| compound | symmetry | functional | remark | net spin moment [μB per atom] |
|---|---|---|---|---|
| ReSi23O48 | P1 | DFT-r2SCAN | the magnetic order is undecided | 0.01 |
| rhombohedral Ti2CuAl3 | R-3m, #166 | DFT-r2SCAN | - | 0.30 |